DFT results

At the HISS level, a Ti interstitial defect in 4H-SiC (net spin 3 μB at charge +1 and 2 μB at charge 0) (remark: the spin is unsure; such values missed their lab check) shows a Franck–Condon shift d_FC in charge state +1, from the geometry of charge state 0 of 0.33 eV, a dimensionless Huang–Rhys coupling constant S for the defect relaxing in charge state +1 from its charge 0 geometry of 5.0, an effective mode energy in charge state +1, one-dimensional +1/0 configuration coordinate of 56 meV, a Franck–Condon shift d_FC in charge state 0, from the geometry of charge state +1 of 0.29 eV, a dimensionless Huang–Rhys coupling constant S for the defect relaxing in charge state 0 from its charge +1 geometry of 4.5 and an effective mode energy in charge state 0, one-dimensional +1/0 configuration coordinate of 53 meV. At the DD-r²SCAN level, P at the Si position in α-quartz SiO₂ (net spin 1 μB at charge 0 and 0 μB at charge -1, in a metastable form at charge -1) (remark: one charge is never the lowest (negative U); such values missed their lab check) shows a Franck–Condon shift d_FC in charge state 0, from the geometry of charge state -1 of 2.12 eV, a dimensionless Huang–Rhys coupling constant S for the defect relaxing in charge state 0 from its charge -1 geometry of 41, an effective mode energy in charge state 0, one-dimensional 0/-1 configuration coordinate of 47 meV, a Franck–Condon shift d_FC in charge state -1, from the geometry of charge state 0 of 2.27 eV, a dimensionless Huang–Rhys coupling constant S for the defect relaxing in charge state -1 from its charge 0 geometry of 44 and an effective mode energy in charge state -1, one-dimensional 0/-1 configuration coordinate of 47 meV. According to HISS, Pt at the Si position in zinc-blende SiGe (F-43m) (an ordered alloy, net spin 1 μB at charge +1 and 2 μB at charge 0) (remark: the same atoms are lower as another defect; the spin is unsure; such values missed their lab check) has a Franck–Condon shift d_FC in charge state +1, from the geometry of charge state 0 of 0.13 eV, a dimensionless Huang–Rhys coupling constant S for the defect relaxing in charge state +1 from its charge 0 geometry of 9.5, an effective mode energy in charge state +1, one-dimensional +1/0 configuration coordinate of 14 meV, a Franck–Condon shift d_FC in charge state 0, from the geometry of charge state +1 of 0.13 eV, a dimensionless Huang–Rhys coupling constant S for the defect relaxing in charge state 0 from its charge +1 geometry of 9.2 and an effective mode energy in charge state 0, one-dimensional +1/0 configuration coordinate of 14 meV. According to HISS, a Ta interstitial defect in monoclinic HfO₂ (net spin 1 μB at charge +4 and 0 μB at charge +3) (remark: the spin is unsure; an unsure charge correction; such values missed their lab check) has a Franck–Condon shift d_FC in charge state +4, from the geometry of charge state +3 of 0.84 eV, a dimensionless Huang–Rhys coupling constant S for the defect relaxing in charge state +4 from its charge +3 geometry of 18, an effective mode energy in charge state +4, one-dimensional +4/+3 configuration coordinate of 38 meV, a Franck–Condon shift d_FC in charge state +3, from the geometry of charge state +4 of 0.82 eV, a dimensionless Huang–Rhys coupling constant S for the defect relaxing in charge state +3 from its charge +4 geometry of 18 and an effective mode energy in charge state +3, one-dimensional +4/+3 configuration coordinate of 37 meV. According to DD-r²SCAN, Ge on N's site in β-Si3N4 (P63/m) (on the N site with 3 Si neighbours at a mean 1.73 Å, net spin 0 μB at charge +1 and 1 μB at charge 0) (remark: one charge is never the lowest (negative U); such values missed their lab check) has a Franck–Condon shift d_FC in charge state +1, from the geometry of charge state 0 of 1.05 eV, a dimensionless Huang–Rhys coupling constant S for the defect relaxing in charge state +1 from its charge 0 geometry of 28, an effective mode energy in charge state +1, one-dimensional +1/0 configuration coordinate of 33 meV, a Franck–Condon shift d_FC in charge state 0, from the geometry of charge state +1 of 1.51 eV, a dimensionless Huang–Rhys coupling constant S for the defect relaxing in charge state 0 from its charge +1 geometry of 53 and an effective mode energy in charge state 0, one-dimensional +1/0 configuration coordinate of 25 meV. At the HISS level, Rh at the Zr position in monoclinic ZrO₂ (P2₁/c) (net spin 1 μB at charge -4 and 0 μB at charge -5, in a metastable form at charge -4) (remark: one charge is never the lowest (negative U); it has rearranged away from the named sites; a lower electronic state was found; such values missed their lab check) shows a Franck–Condon shift d_FC in charge state -4, from the geometry of charge state -5 of 1.12 eV and a Franck–Condon shift d_FC in charge state -5, from the geometry of charge state -4 of 1.93 eV. According to r²SCAN, substitutional Se in Si-I (net spin 1 μB at charge +1 and 0 μB at charge 0) (remark: such values missed their lab check) has a Franck–Condon shift d_FC in charge state +1, from the geometry of charge state 0 of 0.02 eV, a dimensionless Huang–Rhys coupling constant S for the defect relaxing in charge state +1 from its charge 0 geometry of 0.44, an effective mode energy in charge state +1, one-dimensional +1/0 configuration coordinate of 37 meV, a Franck–Condon shift d_FC in charge state 0, from the geometry of charge state +1 of 0.02 eV, a dimensionless Huang–Rhys coupling constant S for the defect relaxing in charge state 0 from its charge +1 geometry of 0.44 and an effective mode energy in charge state 0, one-dimensional +1/0 configuration coordinate of 36 meV. At the DD-r²SCAN level, Mn at the La position in A-La₂O₃ (net spin 2 μB at charge +2 and 3 μB at charge +1) (remark: one charge is never the lowest (negative U); such values missed their lab check) shows a Franck–Condon shift d_FC in charge state +2, from the geometry of charge state +1 of 1.43 eV, a dimensionless Huang–Rhys coupling constant S for the defect relaxing in charge state +2 from its charge +1 geometry of 38, an effective mode energy in charge state +2, one-dimensional +2/+1 configuration coordinate of 34 meV, a Franck–Condon shift d_FC in charge state +1, from the geometry of charge state +2 of 1.60 eV, a dimensionless Huang–Rhys coupling constant S for the defect relaxing in charge state +1 from its charge +2 geometry of 44 and an effective mode energy in charge state +1, one-dimensional +2/+1 configuration coordinate of 33 meV. According to HSE06, Si on Ga's site next to a vacancy of N in wurtzite GaN (P63mc) (net spin 1 μB at charge +3 and 0 μB at charge +2, in a metastable form at charge +3) (remark: one charge is never the lowest (negative U); the pair isn't bound at some charges; such values missed their lab check) has a Franck–Condon shift d_FC in charge state +3, from the geometry of charge state +2 of 0.83 eV, a dimensionless Huang–Rhys coupling constant S for the defect relaxing in charge state +3 from its charge +2 geometry of 30, an effective mode energy in charge state +3, one-dimensional +3/+2 configuration coordinate of 24 meV, a Franck–Condon shift d_FC in charge state +2, from the geometry of charge state +3 of 0.97 eV, a dimensionless Huang–Rhys coupling constant S for the defect relaxing in charge state +2 from its charge +3 geometry of 29 and an effective mode energy in charge state +2, one-dimensional +3/+2 configuration coordinate of 30 meV. At the r²SCAN level, a C interstitial defect in beta-Ga₂O₃ (C2/m) (net spin 1 μB at charge -1 and 0 μB at charge -2) (remark: such values missed their lab check) shows a Franck–Condon shift d_FC in charge state -1, from the geometry of charge state -2 of 1.07 eV, a dimensionless Huang–Rhys coupling constant S for the defect relaxing in charge state -1 from its charge -2 geometry of 22, an effective mode energy in charge state -1, one-dimensional -1/-2 configuration coordinate of 42 meV, a Franck–Condon shift d_FC in charge state -2, from the geometry of charge state -1 of 1.11 eV, a dimensionless Huang–Rhys coupling constant S for the defect relaxing in charge state -2 from its charge -1 geometry of 21 and an effective mode energy in charge state -2, one-dimensional -1/-2 configuration coordinate of 46 meV. According to r²SCAN, Rh at the Al position in corundum (Al₂O₃) (net spin 1 μB at charge -1 and 2 μB at charge -2) (remark: such values missed their lab check) has a Franck–Condon shift d_FC in charge state -1, from the geometry of charge state -2 of 1.52 eV, a dimensionless Huang–Rhys coupling constant S for the defect relaxing in charge state -1 from its charge -2 geometry of 25, an effective mode energy in charge state -1, one-dimensional -1/-2 configuration coordinate of 54 meV, a Franck–Condon shift d_FC in charge state -2, from the geometry of charge state -1 of 1.59 eV, a dimensionless Huang–Rhys coupling constant S for the defect relaxing in charge state -2 from its charge -1 geometry of 28 and an effective mode energy in charge state -2, one-dimensional -1/-2 configuration coordinate of 50 meV. At the HSE06 level, a H interstitial defect next to Li at the Zn position in ZnGaInO₄ (P2/m) (with its cations ordered, net spin 1 μB at charge +1 and 0 μB at charge 0) (remark: from an extrapolated curve; such values missed their lab check) shows a Franck–Condon shift d_FC in charge state +1, from the geometry of charge state 0 of 0.85 eV and a dimensionless Huang–Rhys coupling constant S for the defect relaxing in charge state +1 from its charge 0 geometry of 25. At the HISS level, Si on N's site in wurtzite AlN (P63mc) (net spin 1 μB at charge +4 and 2 μB at charge +3) (remark: it has rearranged away from the named sites; one charge is never the lowest (negative U); an unsure charge correction; such values missed their lab check) shows a Franck–Condon shift d_FC in charge state +4, from the geometry of charge state +3 of 1.45 eV and a Franck–Condon shift d_FC in charge state +3, from the geometry of charge state +4 of 2.17 eV. At the r²SCAN level, substitutional Os in diamond (C) (net spin 0 μB at charge 0 and 1 μB at charge -1) (remark: one charge would lose its carrier to a band; such values missed their lab check) shows a Franck–Condon shift d_FC in charge state 0, from the geometry of charge state -1 of 0.27 eV, a dimensionless Huang–Rhys coupling constant S for the defect relaxing in charge state 0 from its charge -1 geometry of 9.3, an effective mode energy in charge state 0, one-dimensional 0/-1 configuration coordinate of 29 meV, a Franck–Condon shift d_FC in charge state -1, from the geometry of charge state 0 of 0.11 eV, a dimensionless Huang–Rhys coupling constant S for the defect relaxing in charge state -1 from its charge 0 geometry of 4.7 and an effective mode energy in charge state -1, one-dimensional 0/-1 configuration coordinate of 23 meV. According to r²SCAN, O at the P position in zinc-blende InP (net spin 0 μB at charge +1 and 1 μB at charge 0) (remark: such values missed their lab check) has a Franck–Condon shift d_FC in charge state +1, from the geometry of charge state 0 of 0.11 eV, a dimensionless Huang–Rhys coupling constant S for the defect relaxing in charge state +1 from its charge 0 geometry of 4.8, an effective mode energy in charge state +1, one-dimensional +1/0 configuration coordinate of 20 meV, a Franck–Condon shift d_FC in charge state 0, from the geometry of charge state +1 of 0.11 eV, a dimensionless Huang–Rhys coupling constant S for the defect relaxing in charge state 0 from its charge +1 geometry of 4.6 and an effective mode energy in charge state 0, one-dimensional +1/0 configuration coordinate of 20 meV.